DFT results

Compound  System  Method  Remark  Result
amorphous Al2O3 with 7.2 OH per 100 Å² of surface  reaction C2H5S* + H* → EtSH at a full inhibitor layer of ethanethiol (bound by EtSH + OH* → C2H5S* + H2O; 4.5 per nm²), cell footprint 1.11 nm²  transition-state theory on r2SCAN+rVV10  this method missed its lab check on layers' densities and losses; an unconfirmed saddle; one patch of a glass that a learned potential made; the slab has a lower form; with estimated vibrations  Arrhenius activation energy of the forward reaction (250 °C) 0.90 eV; log10 of the prefactor of the forward reaction in s⁻¹ (250 °C) 13.5; log10 of the rate constant of the forward reaction in s⁻¹ (250 °C) 4.8; log10 of the reverse rate constant in s⁻¹ (250 °C) 11.7
bare (10-10) surface of GaN  etch step *Ga + *NH2 + HF(g) → *Ga-F + NH3(g) (HF turning NH2 into NH3; once the site has reacted with 2 HF), computational cell spanning 0.99 nm² in the surface plane  HSE06-D3(BJ)//r2SCAN+rVV10  not checked against measurements  activation barrier (from the adsorbed state) 1.86 eV; transition-state energy (relative to the separated reactants) 0.99 eV; reverse barrier (from the adsorbed products) 0.95 eV